An O atom (bonded to 1 In, 1 Ga and 2 Zn; 2.78 Å from the defect) at an O vacancy holding one H (charge -1; as H on metal; the missing O was bonded to 1 In and 3 Zn; nearest metals In at 1.4 Å, Zn at 2.2 Å, Zn at 2.4 Å, Zn at 3.0 Å and In at 3.2 Å) in InGaZnO$_{4}$ with an amorphous structure was studied in r²SCAN (remark: not checked against measurements; a learned potential made the glass; metals trap two of the electrons, and in HSE06 such forms are almost never as stable as charge +1; includes a lasting rearrangement of the glass; without the cell's charged background, about 0.2 eV higher per unit of positive charge; with the core hole its sign may differ), where its ΔE$_{B}$(O 1s, initial state) with respect to the pristine-film O average equals 0.04 eV and its O 1s binding energy shift in the initial-state approximation, relative to the same atom without the defect equals -0.13 eV.